Simulation summary

Calculations on an O atom (bonded to 3 In; 3.04 Å from the defect) at an O vacancy (charge 0; the missing O was bonded to 3 In; nearest metals In at 1.7 Å, In at 2.1 Å, In at 3.4 Å, In at 3.6 Å and In at 3.8 Å) in a-InZnO (In:Zn = 2:1) with HSE06 on r2SCAN geometries (remark: such values missed their lab check; a learned potential made the glass; it may ionize in a larger cell) yield a nuclear quadrupole coupling constant C_Q of ¹⁷O of 5.80 MHz. Calculations on an O atom (bonded to 3 In; 3.64 Å from the defect) at interstitial H (charge -1; as H on metal; nearest metals Zn at 1.9 Å, Ga at 2.0 Å, In at 2.1 Å, In at 3.1 Å and In at 3.1 Å) in amorphous phase of In-Ga-Zn-O with 10:1:1 cation stoichiometry with LAK on r2SCAN geometries (remark: such values missed their lab check; a learned potential made the glass; usually not the lowest form at this charge) yield a nuclear quadrupole coupling constant C_Q of ¹⁷O of 3.47 MHz. Calculations on an O atom (bonded to 3 In and 1 Ga at 1.98 to 2.19 Å) in amorphous In-Ga oxide (In:Ga = 2:1) (defect-free, quenched sample 5) with HSE06 on r2SCAN geometries (remark: such values missed their lab check; a learned potential made the glass) yield a nuclear quadrupole coupling constant C_Q of ¹⁷O of -2.18 MHz. With HSE06 on r2SCAN geometries, we obtain for an O atom (bonded to 3 In and 1 Zn at 1.93 to 2.18 Å) in a-InZnO (In:Zn = 1:1) (defect-free, melt-quenched sample 7) (remark: such values missed their lab check; a learned potential made the glass; the sign means little, as η is near 1) a nuclear quadrupole coupling constant C_Q of ¹⁷O of -1.91 MHz. With HSE06 on r2SCAN geometries, we obtain for an O atom (bonded to 3 In at 2.00 to 2.15 Å) in amorphous In-Ga-Zn oxide (In:Ga:Zn = 4:1:1) (defect-free, quenched sample 7) (remark: such values missed their lab check; a learned potential made the glass) a nuclear quadrupole coupling constant C_Q of ¹⁷O of 4.21 MHz. With r²SCAN, we obtain for an O atom (bonded to 2 In and 2 Zn; 3.46 Å from the defect) at interstitial H (charge +1; as a hydroxyl; nearest metals Zn at 2.5 Å, Zn at 2.5 Å, Zn at 2.7 Å, Zn at 2.7 Å and In at 2.8 Å) in amorphous In-Zn oxide (In:Zn = 1:2) (remark: such values missed their lab check; a learned potential made the glass) a nuclear quadrupole coupling constant C_Q of ¹⁷O of 1.73 MHz and an EFG asymmetry parameter η of 0.36. With r²SCAN, we obtain for an O atom (bonded to 3 Ga and 1 Zn; to 2 Ga and 1 Zn without the defect; 2.60 Å from the defect) at interstitial H (charge -1; as H on metal; nearest metals Zn at 1.7 Å, Ga at 1.7 Å, Ga at 3.2 Å, Ga at 3.3 Å and Ga at 3.4 Å) in a-GaZnO (Ga:Zn = 2:1) (remark: such values missed their lab check; a learned potential made the glass; usually not the lowest form at this charge; includes a lasting rearrangement of the glass) a nuclear quadrupole coupling constant C_Q of ¹⁷O of -4.12 MHz and an EFG asymmetry parameter η of 0.80. With r²SCAN, we obtain for an O atom (bonded to 2 In and 2 Zn; 2.49 Å from the defect) at interstitial H (charge +1; as a hydroxyl; nearest metals Zn at 2.3 Å, Zn at 2.5 Å, In at 2.6 Å, In at 2.8 Å and In at 2.8 Å) in amorphous phase of In-Ga-Zn-O with 3:1:1 cation stoichiometry (remark: such values missed their lab check; a learned potential made the glass; includes a lasting rearrangement of the glass) a nuclear quadrupole coupling constant C_Q of ¹⁷O of 3.34 MHz and an EFG asymmetry parameter η of 0.65. Calculations on an O atom (bonded to 2 In and 1 Ga; 3.02 Å from the defect) at an O vacancy holding one H (charge -1; as H on metal; the missing O was bonded to 3 In and 1 Ga; nearest metals Ga at 1.5 Å, In at 2.4 Å, In at 2.4 Å, In at 2.5 Å and Ga at 3.6 Å) in a-InGaO (In:Ga = 1:1) with r²SCAN (remark: such values missed their lab check; a learned potential made the glass; it may ionize in a larger cell; metals trap two of the electrons, and in HSE06 such forms are almost never as stable as charge +1) yield a nuclear quadrupole coupling constant C_Q of ¹⁷O of 1.82 MHz and an EFG asymmetry parameter η of 0.37. Calculations on an O atom (bonded to 1 In and 3 Ga; 2.82 Å from the defect) at interstitial H (charge -1; as a hydroxyl; nearest metals In at 2.5 Å, In at 2.5 Å, In at 2.5 Å, Ga at 2.9 Å and Ga at 3.1 Å) in a-InGaO (In:Ga = 1:2) with LAK on r2SCAN geometries (remark: such values missed their lab check; a learned potential made the glass; metals trap two of the electrons, and in HSE06 such forms are almost never as stable as charge +1; includes a lasting rearrangement of the glass) yield a nuclear quadrupole coupling constant C_Q of ¹⁷O of -2.49 MHz. With HSE06 on r2SCAN geometries, we obtain for an O atom (bonded to 2 Ga and 2 Zn; 2.65 Å from the defect) at interstitial H (charge +1; as a hydroxyl; nearest metals Zn at 2.4 Å, Zn at 2.4 Å, In at 2.5 Å, In at 2.6 Å and Ga at 2.7 Å) in amorphous phase of In-Ga-Zn-O with 2:1:2 cation stoichiometry (remark: such values missed their lab check; a learned potential made the glass) a nuclear quadrupole coupling constant C_Q of ¹⁷O of -3.01 MHz. Calculations on an O atom (bonded to 1 In and 2 Ga at 1.83 to 2.00 Å) in amorphous phase of In-Ga-Zn-O with 2:3:1 cation stoichiometry (defect-free, melt-quenched sample 4) with r²SCAN (remark: such values missed their lab check; a learned potential made the glass) yield a nuclear quadrupole coupling constant C_Q of ¹⁷O of 6.08 MHz and an EFG asymmetry parameter η of 0.27. With HSE06 on r2SCAN geometries, we obtain for an O atom (bonded to 1 In, 1 Ga and 1 Zn; 2.83 Å from the defect) at interstitial H (charge -1; as a hydroxyl; nearest metals Ga at 2.3 Å, Zn at 2.4 Å, In at 3.0 Å, Ga at 3.1 Å and In at 3.1 Å) in amorphous In-Ga-Zn oxide (In:Ga:Zn = 1:1:2) (remark: such values missed their lab check; a learned potential made the glass; it may ionize in a larger cell; metals trap two of the electrons, and in HSE06 such forms are almost never as stable as charge +1) a nuclear quadrupole coupling constant C_Q of ¹⁷O of 5.51 MHz. With r²SCAN, we obtain for an O atom (bonded to 3 In and 1 Ga; 2.80 Å from the defect) at an O vacancy (charge 0; the missing O was bonded to 3 In and 1 Ga; nearest metals In at 1.5 Å, In at 2.4 Å, Ga at 2.5 Å, In at 2.6 Å and In at 2.8 Å) in a-InGaO (In:Ga = 3:1) (remark: such values missed their lab check; a learned potential made the glass; it may ionize in a larger cell; includes a lasting rearrangement of the glass; the sign means little, as η is near 1) a nuclear quadrupole coupling constant C_Q of ¹⁷O of -2.80 MHz and an EFG asymmetry parameter η of 0.93. With r²SCAN, we obtain for an O atom (bonded to 1 In and 2 Ga at 1.81 to 2.14 Å) in a-InGaO (In:Ga = 1:5) (defect-free, melt-quenched sample 3) (remark: such values missed their lab check; a learned potential made the glass) a nuclear quadrupole coupling constant C_Q of ¹⁷O of 4.86 MHz and an EFG asymmetry parameter η of 0.30. Calculations on an O atom (bonded to 3 In and 1 Zn at 1.98 to 2.28 Å) in amorphous phase of In-Ga-Zn-O with 5:1:6 cation stoichiometry (defect-free, melt-quenched sample 7) with r²SCAN (remark: such values missed their lab check; a learned potential made the glass) yield a nuclear quadrupole coupling constant C_Q of ¹⁷O of -1.57 MHz and an EFG asymmetry parameter η of 0.57. Calculations on an O atom (bonded to 3 Ga; 2.57 Å from the defect) at an O vacancy holding two H (charge +2; as one H on metal and a hydroxyl; the missing O was bonded to 1 In, 1 Ga and 1 Zn; nearest metals Ga at 2.1 Å, Zn at 2.2 Å, In at 2.7 Å, Ga at 2.8 Å and Zn at 3.1 Å) in amorphous In-Ga-Zn oxide (In:Ga:Zn = 1:4:1) with HSE06 on r2SCAN geometries (remark: such values missed their lab check; a learned potential made the glass) yield a nuclear quadrupole coupling constant C_Q of ¹⁷O of 4.51 MHz. Calculations on an O atom (bonded to 1 In and 2 Ga; to 1 In and 3 Ga without the defect; 3.30 Å from the defect) at interstitial H (charge -1; as a hydroxyl; nearest metals In at 2.7 Å, In at 2.9 Å, Ga at 3.1 Å, Ga at 3.2 Å and In at 3.2 Å) in amorphous phase of In-Ga-Zn-O with 1:2:1 cation stoichiometry with LAK on r2SCAN geometries (remark: such values missed their lab check; a learned potential made the glass; metals trap two of the electrons, and in HSE06 such forms are almost never as stable as charge +1; includes a lasting rearrangement of the glass) yield a nuclear quadrupole coupling constant C_Q of ¹⁷O of 4.60 MHz. Calculations on an O atom (bonded to 2 In, 1 Ga and 1 Zn; 3.15 Å from the defect) at an O vacancy (charge 0; the missing O was bonded to 2 In and 2 Ga; nearest metals Ga at 1.7 Å, Ga at 1.8 Å, In at 2.0 Å, In at 2.4 Å and In at 3.5 Å) in amorphous phase of In-Ga-Zn-O with 3:2:1 cation stoichiometry with r²SCAN (remark: such values missed their lab check; a learned potential made the glass; includes a lasting rearrangement of the glass) yield a nuclear quadrupole coupling constant C_Q of ¹⁷O of 2.77 MHz and an EFG asymmetry parameter η of 0.74. With HSE06 on r2SCAN geometries, we obtain for an O atom (bonded to 2 Ga and 1 Zn at 1.84 to 1.96 Å) in amorphous phase of In-Ga-Zn-O with 1:1:4 cation stoichiometry (defect-free, melt-quenched sample 5) (remark: such values missed their lab check; a learned potential made the glass) a nuclear quadrupole coupling constant C_Q of ¹⁷O of 4.81 MHz. With HSE06 on r2SCAN geometries, we obtain for an O atom (bonded to 3 In and 1 Zn; 3.47 Å from the defect) at an O vacancy (charge +2; the missing O was bonded to 2 In and 1 Ga; nearest metals In at 2.0 Å, In at 2.3 Å, Ga at 2.5 Å, In at 3.1 Å and In at 3.4 Å) in amorphous In-Ga-Zn oxide (In:Ga:Zn = 2:1:1) (remark: such values missed their lab check; a learned potential made the glass; includes a lasting rearrangement of the glass) a nuclear quadrupole coupling constant C_Q of ¹⁷O of -2.93 MHz. Calculations on an O atom (bonded to 4 Zn; 3.30 Å from the defect) at an O vacancy (charge 0; the missing O was bonded to 4 Zn; nearest metals Zn at 1.5 Å, Zn at 1.5 Å, Zn at 1.9 Å, Zn at 2.4 Å and Zn at 3.4 Å) in a-GaZnO (Ga:Zn = 1:5) with LAK on r2SCAN geometries (remark: such values missed their lab check; a learned potential made the glass) yield a nuclear quadrupole coupling constant C_Q of ¹⁷O of 2.31 MHz. Calculations on an O atom (bonded to 2 In and 1 Ga; 2.71 Å from the defect) at an O vacancy holding one H (charge +1; as H on metal; the missing O was bonded to 2 Ga and 1 Zn; nearest metals Ga at 1.8 Å, Ga at 1.9 Å, Zn at 2.2 Å, Ga at 2.9 Å and Zn at 3.4 Å) in amorphous phase of In-Ga-Zn-O with 1:3:2 cation stoichiometry with r²SCAN (remark: such values missed their lab check; a learned potential made the glass; the sign means little, as η is near 1) yield a nuclear quadrupole coupling constant C_Q of ¹⁷O of 3.84 MHz and an EFG asymmetry parameter η of 0.96. With HSE06 on r2SCAN geometries, we obtain for an O atom (bonded to 2 In and 2 Zn; 3.07 Å from the defect) at interstitial H (charge -1; as a hydroxyl; nearest metals In at 2.5 Å, In at 2.5 Å, Zn at 2.9 Å, In at 2.9 Å and Zn at 3.0 Å) in amorphous phase of In-Ga-Zn-O with 2:1:3 cation stoichiometry (remark: such values missed their lab check; a learned potential made the glass; metals trap two of the electrons, and in HSE06 such forms are almost never as stable as charge +1; includes a lasting rearrangement of the glass) a nuclear quadrupole coupling constant C_Q of ¹⁷O of -2.78 MHz. With LAK on r2SCAN geometries, we obtain for an O atom (bonded to 4 Zn; 3.71 Å from the defect) at an O vacancy (charge +2; the missing O was bonded to 2 In and 2 Zn; nearest metals Zn at 2.0 Å, In at 2.4 Å, Zn at 2.6 Å, In at 2.9 Å and Zn at 3.3 Å) in a-InZnO (In:Zn = 1:5) (remark: such values missed their lab check; a learned potential made the glass) a nuclear quadrupole coupling constant C_Q of ¹⁷O of -2.26 MHz. Calculations on an O atom (bonded to 2 In and 1 Zn; to 2 In and 2 Zn without the defect; 2.66 Å from the defect) at an O vacancy (charge +2; the missing O was bonded to 1 In and 4 Zn; nearest metals Zn at 2.0 Å, Zn at 2.1 Å, Zn at 2.3 Å, In at 2.4 Å and Zn at 3.0 Å) in a-InZnO (In:Zn = 1:3) with LAK on r2SCAN geometries (remark: such values missed their lab check; a learned potential made the glass; includes a lasting rearrangement of the glass) yield a nuclear quadrupole coupling constant C_Q of ¹⁷O of -3.37 MHz. With LAK on r2SCAN geometries, we obtain for an O atom (bonded to 3 Ga; 2.49 Å from the defect) at an O vacancy holding one H (charge +1; as H on metal; the missing O was bonded to 3 Ga; nearest metals Ga at 1.6 Å, Ga at 2.0 Å, Ga at 3.0 Å, Ga at 3.1 Å and Zn at 3.3 Å) in a-GaZnO (Ga:Zn = 5:1) (remark: such values missed their lab check; a learned potential made the glass; includes a lasting rearrangement of the glass) a nuclear quadrupole coupling constant C_Q of ¹⁷O of 5.18 MHz. With LAK on r2SCAN geometries, we obtain for an O atom (bonded to 1 Ga and 2 Zn; 2.38 Å from the defect) at an O vacancy (charge +2; the missing O was bonded to 2 Ga and 1 Zn; nearest metals Ga at 1.8 Å, Zn at 1.9 Å, Ga at 2.7 Å, In at 3.1 Å and Zn at 3.1 Å) in amorphous In-Ga-Zn oxide (In:Ga:Zn = 1:3:6) (remark: such values missed their lab check; a learned potential made the glass) a nuclear quadrupole coupling constant C_Q of ¹⁷O of -4.19 MHz. Calculations on an O atom (bonded to 4 Zn at 1.92 to 2.11 Å) in a-GaZnO (Ga:Zn = 1:2) (defect-free, melt-quenched sample 7) with r²SCAN (remark: such values missed their lab check; a learned potential made the glass) yield a nuclear quadrupole coupling constant C_Q of ¹⁷O of 1.71 MHz and an EFG asymmetry parameter η of 0.44. Calculations on an O atom (bonded to 4 In and 1 Zn; 3.61 Å from the defect) at interstitial H (charge -1; as a hydroxyl; nearest metals Ga at 2.3 Å, Zn at 2.4 Å, In at 2.7 Å, Zn at 2.8 Å and In at 2.9 Å) in amorphous phase of In-Ga-Zn-O with 5:1:3 cation stoichiometry with HSE06 on r2SCAN geometries (remark: such values missed their lab check; a learned potential made the glass; it may ionize in a larger cell; metals trap two of the electrons, and in HSE06 such forms are almost never as stable as charge +1; includes a lasting rearrangement of the glass) yield a nuclear quadrupole coupling constant C_Q of ¹⁷O of -1.47 MHz. Calculations on an O atom (bonded to 2 Ga and 2 Zn; to 2 Ga and 1 Zn without the defect; 3.11 Å from the defect) at interstitial H (charge -1; as a hydroxyl; nearest metals Zn at 2.2 Å, Zn at 2.4 Å, Ga at 2.5 Å, Ga at 3.0 Å and Ga at 3.0 Å) in a-GaZnO (Ga:Zn = 1:1) with HSE06 on r2SCAN geometries (remark: such values missed their lab check; a learned potential made the glass; metals trap two of the electrons; includes a lasting rearrangement of the glass) yield a nuclear quadrupole coupling constant C_Q of ¹⁷O of -3.33 MHz.